Computed values

compound  symmetry  system  theory  remark  result
SiC  P63mc  interstitial N at the C core of the Frank partial of vacancy type, 4H polytype, Burgers vector 1/4[0001], line along ⟨11-20⟩, fault plane (0001), lowest core structure found, one defect per 12.3 Å of line  HSE06 on r2SCAN geometries  not checked against measurements  most stable charge state (at the core, Fermi level at mid-gap) 1 e; most stable charge state (in the bulk, Fermi level at mid-gap) 0.00 e; transition level above the bulk valence band (+2/+1, at the core) 0.85 eV; transition level above the bulk valence band (+1/0, at the core) 1.77 eV; transition level above the bulk valence band (0/-1, at the core) 2.11 eV; transition level above the bulk valence band (+3/+1, in the bulk) 0.67 eV
amorphous Ga2O3 with one added Mg atom  -  midgap Fermi level  DD-PBE0 on r2SCAN geometries  not checked against measurements; a learned potential made the glass  most stable charge state 2 e